revTPSS run on α-cristobalite SiO2 (100) surface, 12.7 Å slab finished: CBM depth below vacuum = 4.79 eV; vs experiment: SiO2 (phase not stated): electron affinity = 0.9 eV